First-principles data

crystal, space group, system, functional, ΔS peak temperature [K]
MgEu2H6, No. 164, "low: 30, high: 60, field: 5", r2SCAN+U, 64